First-principles data

orthorhombic BiFe₄As (space group Imma, No. 74) was studied in DFT (PBEsol), where its longitudinal acoustic velocity (polycrystalline average) equals 3.664 km/s, its vt (polycrystal) equals 1.877 km/s and its Debye characteristic temperature from elastic data equals 253.9 K.
monoclinic Au₉Pt₂Ni (space group C2/m, No. 12) was studied in DFT (PBEsol), where its longitudinal acoustic velocity (polycrystalline average) equals 3.552 km/s, its vt (polycrystal) equals 1.346 km/s and its Debye characteristic temperature from elastic data equals 179.9 K.
Within DFT (PBEsol), tetragonal Zn₄As₂IBr (space group I4̄, No. 82) is found to have a longitudinal acoustic velocity (polycrystalline average) of 3.570 km/s, a vt (polycrystal) of 1.835 km/s and a Debye characteristic temperature from elastic data of 207.8 K.
Within SevenNet-l3i5+D3(BJ) (machine-learned potential), cubic ZnCaRb₂F₆ (space group Fm3̄m, No. 225) is found to have a longitudinal acoustic velocity (polycrystalline average) of 4.986 km/s, a vt (polycrystal) of 2.740 km/s and a Debye characteristic temperature from elastic data of 360.8 K.
Within DFT (PBEsol), HfTiC (space group Pmn21) is found to have a longitudinal acoustic velocity (polycrystalline average) of 5.953 km/s, a vt (polycrystal) of 3.369 km/s and a Debye characteristic temperature from elastic data of 458.0 K.
tetragonal AlN (space group P4₂/mnm, No. 136) was studied in DFT (r2SCAN), where its longitudinal acoustic velocity (polycrystalline average) equals 10.46 km/s, its vt (polycrystal) equals 5.860 km/s and its Debye characteristic temperature from elastic data equals 878.4 K. In experiments on AlN (P63mc), the longitudinal speed of sound is 11 km/s and the transverse speed of sound is 6280 m/s (ceramic). In experiments on AlN (wurtzite, P63mc), the Debye temperature is 962 K (for T < 300 K).
Y3InN (space group Pm-3m) was studied in MACE-MPA-0 (machine-learned potential), where its longitudinal acoustic velocity (polycrystalline average) equals 5.272 km/s, its vt (polycrystal) equals 3.163 km/s and its Debye characteristic temperature from elastic data equals 368.3 K.
Within DFT (PBEsol), cubic PtPd₃Ti₄Ge₄ (space group P4̄3m, No. 215) is found to have a longitudinal acoustic velocity (polycrystalline average) of 5.330 km/s, a vt (polycrystal) of 2.659 km/s and a Debye characteristic temperature from elastic data of 345.1 K.
cubic AlCa₃O (space group Pm3̄m, No. 221) was studied in PET-OMAD-S (machine-learned potential), where its longitudinal acoustic velocity (polycrystalline average) equals 6.423 km/s, its vt (polycrystal) equals 3.872 km/s and its Debye characteristic temperature from elastic data equals 456.1 K.
monoclinic Al₂PAs (space group P2₁/m, No. 11) was studied in DFT (r2SCAN), where its longitudinal acoustic velocity (polycrystalline average) equals 6.718 km/s, its vt (polycrystal) equals 3.872 km/s and its Debye characteristic temperature from elastic data equals 454.0 K.
Within EAM (force field), cubic Cu₇Au (space group Fm3̄m, No. 225) is found to have a longitudinal acoustic velocity (polycrystalline average) of 3.695 km/s, a vt (polycrystal) of 1.582 km/s and a Debye characteristic temperature from elastic data of 229.3 K.
TiNb6In (space group Pm-3) was studied in SevenNet-0 (machine-learned potential), where its longitudinal acoustic velocity (polycrystalline average) equals 5.275 km/s, its vt (polycrystal) equals 2.466 km/s and its Debye characteristic temperature from elastic data equals 310.8 K.